First-principles data

formula; symmetry; functional; work function Φ [eV]
Pt2Mg2Ba(101) surface; I4/mmm, tetragonal; r²SCAN; 2.26
ScPo(11-20) surface; P63/mmc, hexagonal; r2SCAN+rVV10; 3.37